{"compound": "In2S3", "space_group": "No. 44", "system": "-1% [100] uniaxial strain", "method": "PBEsol", "lowest optical phonon at the zone centre (negative if imaginary) [cm⁻¹]": 36.98}
{"compound": "TiSnPtSe6", "space_group": "No. 8", "method": "HSE06+D3(BJ)", "computed smallest direct gap [eV]": 0.831, "hole mass (harmonic mean over directions) [m_e]": 0.337}
{"compound": "LaSc2In2N5", "space_group": "No. 12", "method": "r²SCAN", "mean distance from the La site to its 6 nearest neighbours [Å]": 2.499}
{"compound": "MgAg2SiS4", "space_group": "No. 121", "method": "PET-OMat-S+D3(BJ) (machine-learned potential)", "shear modulus (Hill average) [GPa]": 16.38, "Young's modulus (Hill average) [GPa]": 45.33, "elastic constant C11 [GPa]": 78.46, "elastic constant C12 [GPa]": 58.75, "elastic constant C13 [GPa]": 56.65, "elastic constant C33 [GPa]": 84.34}
{"compound": "CH4", "space_group": "No. 217", "method": "mTASK", "computed band gap [eV]": 13.84}
{"compound": "Sc3IrGa2Al3", "space_group": "No. 189", "method": "PBEsol", "lowest optical phonon at the zone centre (negative if imaginary) [cm⁻¹]": 122.1, "resistivity from phonons at 300 K (in the basal plane) [μΩ cm]": 33.02, "resistivity from phonons at 300 K (along c) [μΩ cm]": 23.92, "electron-phonon coupling constant λ": 0.225, "electrons' mean free path at 300 K [nm]": 9.471}
{"compound": "W4Mo", "space_group": "Fmmm", "method": "EAM (force field)", "lowest optical phonon at the zone centre (negative if imaginary) [cm⁻¹]": 76.62}
{"compound": "MgAg2SnS4", "space_group": "No. 111", "system": "(001) in-plane biaxial strain of -1%", "method": "PBEsol", "remark": "without LO-TO splitting", "top optical phonon [cm-1]": 348}
{"compound": "Al3B2As5", "space_group": "No. 44", "system": "at the lattice parameters of Ga3B2As5", "method": "HSE06", "computed band gap [eV]": 1.35}
{"compound": "CuAuGaBO4", "space_group": "No. 82", "method": "MS1", "volume [Å³/atom]": 10.7}
{"compound": "Ti3Zn2In", "space_group": "No. 65", "method": "PBEsol", "bulk modulus [GPa]": 116}
{"compound": "CaCd2PdPt", "space_group": "No. 63", "method": "PBEsol", "computed band gap [eV]": 0.00}
{"compound": "Ag6N2O6SeS", "space_group": "No. 146", "method": "r²SCAN", "volume [Å³/atom]": 14.5}
{"compound": "NaCd2GaSe3S", "space_group": "No. 8", "method": "PET-MAD-S 1.6 (machine-learned potential)", "energy of formation [eV/atom]": -0.91}
{"compound": "LaYSe4", "space_group": "C2/m", "method": "PBEsol", "energy of formation [eV/atom]": -1.61}
{"compound": "GeSi10C", "space_group": "No. 156", "method": "r²SCAN", "volume [Å³/atom]": 18.7}
{"compound": "Cd3ZnSe4", "space_group": "No. 215", "method": "PBEsol+D3(BJ)", "volume [Å³/atom]": 25.7}
{"compound": "InGa2AlSb4", "space_group": "No. 121", "method": "sX-LDA", "computed band gap [eV]": 0.71}
{"compound": "AgPN2", "space_group": "No. 122", "system": "under 16 GPa", "method": "PET-OMAD-S (machine-learned potential)", "volume [Å³/atom]": 10.2}
{"compound": "ZrPt2S2Te4", "space_group": "P3m1", "system": "+1.5% biaxial strain in the (0001) plane", "method": "optB88-vdW", "computed band gap [eV]": 0.00}
{"compound": "B4NP2As", "space_group": "No. 6", "method": "LDA", "remark": "doubtful: the gap is so narrow that the bands may be inverted", "mean electron mass [m_e]": 0.51}
{"compound": "V6PtZn", "space_group": "No. 200", "method": "PBEsol", "density of states within about 0.2 eV of the Fermi level [states/eV per atom]": 1.349, "shear modulus (Hill average) [GPa]": 99.82, "Young's modulus (Hill average) [GPa]": 258.7, "elastic constant C11 [GPa]": 387.8, "elastic constant C12 [GPa]": 123.0, "elastic constant C44 [GPa]": 82.54}
{"compound": "BaAgGe", "space_group": "No. 129", "method": "r²SCAN", "density [g/cm³]": 6.292, "mean distance to the nearest neighbour [Å]": 2.962, "lattice constant a [Å]": 4.697, "lattice constant c [Å]": 7.603, "mean distance from the Ge site to its 4 nearest neighbours [Å]": 2.751}
{"compound": "MgGePAs", "space_group": "No. 24", "system": "at the lattice parameters of MgSnPAs", "method": "LDA", "computed band gap [eV]": 0.63}
{"compound": "LaLi4In", "space_group": "Cmmm", "method": "r²SCAN", "electron-phonon coupling constant λ": 0.482, "electrons' mean free path at 300 K [nm]": 4.144}
{"compound": "PH4Br", "space_group": "No. 129", "system": "shear strain of +1.5% between the [100] and [001] directions", "method": "MACE-MPA-0+D3(BJ) (machine-learned potential)", "remark": "without LO-TO splitting", "top optical phonon [cm-1]": 2310}
{"compound": "In5GaP5As", "space_group": "No. 156", "system": "(11-20) in-plane biaxial strain of -1%", "method": "HSE06", "computed band gap [eV]": 0.93}
{"compound": "Sc2Al2GeO8", "space_group": "No. 12", "method": "MACE-MPA-0+D3(BJ) (machine-learned potential)", "remark": "doubtful: the cell and its end members may not have kept one structure", "energy of mixing from Al4GeO8 and Sc4GeO8 in the C2/m structure [meV/atom]": 53.38}
{"compound": "Fe2CrCSn", "space_group": "No. 123", "method": "HSE06", "remark": "doubtful", "volume [Å³/atom]": 14.2}
{"compound": "CoBi2O6", "space_group": "No. 162", "method": "r²SCAN", "volume [Å³/atom]": 12.6}
{"compound": "Hf4RhZn", "space_group": "No. 123", "method": "MACE-MPA-0 (machine-learned potential)", "volume [Å³/atom]": 19.2}
{"compound": "KH2SI", "space_group": "Pmma", "method": "PBEsol", "energy of formation [eV/atom]": -0.75}